DFT results

r2SCAN meta-GGA run on C2SiV4 (space group Cmcm), interstitial O finished: binding energy Eb of one inserted O atom = 0.90 eV, effective volume of one added oxygen atom = 8.7 Å^3, change in total magnetic moment of the cell on adding one O atom = 0.00 Bohr magnetons
r2SCAN meta-GGA run on Sc4SiS3 (space group I4/mmm), interstitial O finished: binding energy Eb of one inserted O atom = 2.77 eV, effective volume of one added oxygen atom = 9.1 Å^3, change in total magnetic moment of the cell on adding one O atom = 0.00 Bohr magnetons
r2SCAN meta-GGA run on C5Ti5V (space group C2/m), interstitial O finished: binding energy Eb of one inserted O atom = 5.97 eV, effective volume of one added oxygen atom = -0.1 Å^3, change in total magnetic moment of the cell on adding one O atom = 0.00 Bohr magnetons
r2SCAN meta-GGA run on Lu2ZrO5 (space group Cmcm), interstitial O finished: binding energy Eb of one inserted O atom = -0.07 eV, effective volume of one added oxygen atom = 1.0 Å^3, change in total magnetic moment of the cell on adding one O atom = 0.00 Bohr magnetons